DFT results

Task: estimate the HSE result for the V_Mg defect in cubic magnesium oxide (Fm-3m) (charge +2, spin 2, about D4h symmetry, nucleus: Mg with 6 O at 2.00 to 2.25 Å, 2.25 Å from the atom with the most spin, mean of 4 alike) (remark: HSE06, which gave the structure, may spread the hole too far; the isotropic part lacks core polarization).
Answer: isotropic ²⁵Mg hyperfine coupling a 1.45 MHz and axial ²⁵Mg hyperfine coupling b (A∥ = a + 2b) -0.20 MHz